First-principles data

Sc4AlN5 in C2/m; DFT-PBEsol; lowest optical phonon frequency at Γ (imaginary shown as negative) 205.2 cm-1
monoclinic AlGaNP in Cm, no. 8; DFT-PBEsol; lowest optical phonon frequency at Γ (imaginary shown as negative) 82.82 cm-1
WMoGe2Si2 in Cm; PET-OMat-S (machine-learned potential); lowest optical phonon frequency at Γ (imaginary shown as negative) 133.9 cm-1
rhombohedral HgCd₄S₅ in R3m, no. 160; Stillinger-Weber (force field); lowest optical phonon frequency at Γ (imaginary shown as negative) 44.42 cm-1
NbSiC2 in P3m1; SevenNet-l3i5 (machine-learned potential); lowest optical phonon frequency at Γ (imaginary shown as negative) 147.4 cm-1
hexagonal Mg₂PCl in P6̄m2, no. 187; DFT-PBEsol; lowest optical phonon frequency at Γ (imaginary shown as negative) 97.59 cm-1
IrCuAl2 in P63mc; PET-OMat-S (machine-learned potential); lowest optical phonon frequency at Γ (imaginary shown as negative) 58.04 cm-1
trigonal MoTaN₂ in P3̄m1, no. 164; DFT (LDA); lowest optical phonon frequency at Γ (imaginary shown as negative) 176.9 cm-1
orthorhombic Cu₂ClBr in Pmc2₁, no. 26; DFT-PBEsol; lowest optical phonon frequency at Γ (imaginary shown as negative) 18.83 cm-1
CoCuSn2 in P-3m1; DFT-PBEsol; lowest optical phonon frequency at Γ (imaginary shown as negative) 135.9 cm-1
monoclinic AlIn₂Sc₂N₅ in C2/m, no. 12; MACE-MPA-0 (machine-learned potential); lowest optical phonon frequency at Γ (imaginary shown as negative) 95.06 cm-1
monoclinic TiSc₂SiO₇ in Cm, no. 8; rigid-ion Morse (force field); lowest optical phonon frequency at Γ (imaginary shown as negative) 31.42 cm-1
orthorhombic LiNaH₄N₂ in Fdd2, no. 43; DFT-PBEsol; lowest optical phonon frequency at Γ (imaginary shown as negative) -42.86 cm-1; orientationally averaged electronic relative permittivity εr,∞ 2.827; zero-frequency electronic refractive index (directional average) 1.681
trigonal NbTaC in P3m1, no. 156; DFT-r2SCAN; lowest optical phonon frequency at Γ (imaginary shown as negative) 143.9 cm-1
rhombohedral GeSb₂S₂Te₂ in R3m, no. 160; optB88-vdW; lowest optical phonon frequency at Γ (imaginary shown as negative) 40.16 cm-1
trigonal PbGeCSi in P3m1, no. 156; DFT (LDA); lowest optical phonon frequency at Γ (imaginary shown as negative) 70.30 cm-1
monoclinic Cu₂NbTi in P2/m, no. 10; SevenNet-l3i5 (machine-learned potential); lowest optical phonon frequency at Γ (imaginary shown as negative) 53.69 cm-1
orthorhombic WTa₂Si₆ in C222, no. 21; SevenNet-0 (machine-learned potential); lowest optical phonon frequency at Γ (imaginary shown as negative) 71.69 cm-1
monoclinic NiPd in C2/m, no. 12; EAM (force field); lowest optical phonon frequency at Γ (imaginary shown as negative) 85.77 cm-1
trigonal WSi₃C₄ in P3m1, no. 156; DFT-PBE; lowest optical phonon frequency at Γ (imaginary shown as negative) 97.49 cm-1
tetragonal AlGaTeO₆ in P4̄2₁m, no. 113; DFT-r2SCAN; lowest optical phonon frequency at Γ (imaginary shown as negative) 136.5 cm-1
monoclinic ZnMg₄O₅ in C2/m, no. 12; MACE-MPA-0 (machine-learned potential); lowest optical phonon frequency at Γ (imaginary shown as negative) 136.0 cm-1
monoclinic AlGa₂P₂As in Cm, no. 8; SevenNet-0 (machine-learned potential); lowest optical phonon frequency at Γ (imaginary shown as negative) 90.30 cm-1
rhombohedral BiSbSe₃ in R3m, no. 160; PBE+D3(BJ); lowest optical phonon frequency at Γ (imaginary shown as negative) 48.47 cm-1
rhombohedral ZnHgSSe in R3m, no. 160; Stillinger-Weber (force field); lowest optical phonon frequency at Γ (imaginary shown as negative) 68.91 cm-1
rhombohedral NiMnS₂ in R3̄m, no. 166; PET-OMat-S (machine-learned potential); lowest optical phonon frequency at Γ (imaginary shown as negative) 130.0 cm-1
monoclinic NbTa₂HfC₄ in C2/m, no. 12; DFT-PBEsol; lowest optical phonon frequency at Γ (imaginary shown as negative) 116.5 cm-1
tetragonal In₄CuAg in I422, no. 97; PET-OMAD-S (machine-learned potential); lowest optical phonon frequency at Γ (imaginary shown as negative) 59.32 cm-1
MnRuP2 in P21/m; DFT-PBEsol; lowest optical phonon frequency at Γ (imaginary shown as negative) 117.6 cm-1
tetragonal InSc₄N₅ in I4/mmm, no. 139; DFT-PBE; lowest optical phonon frequency at Γ (imaginary shown as negative) 110.1 cm-1
Zr2SSe3 in Cm; MACE-MPA-0+D3(BJ) (machine-learned potential); lowest optical phonon frequency at Γ (imaginary shown as negative) 47.91 cm-1
trigonal MoWC in P3m1, no. 156; DFT-PBEsol; lowest optical phonon frequency at Γ (imaginary shown as negative) 164.0 cm-1